{"compound": "α-Al2O3", "space_group": "R-3c", "system": "interstitial Al, charge -2, spin 1/2, about C3 symmetry, nucleus: Al with 6 O at 2.00 to 2.14 Å, 2.41 Å from the atom with the most spin", "method": "HSE06", "remark": "the state is in doubt", "quadrupole coupling constant C_Q(²⁷Al) [MHz]": -13.5, "asymmetry of the EFG tensor": 0.00, "integrated spin magnetization in the atom's Voronoi volume [electrons]": 0.015, "s-projected spin magnetization within the atom's PAW sphere [electrons]": 0.006, "p contribution to the site's PAW-sphere spin magnetisation [electrons]": 0.003, "d-projected spin magnetization within the atom's PAW sphere [electrons]": 0.001}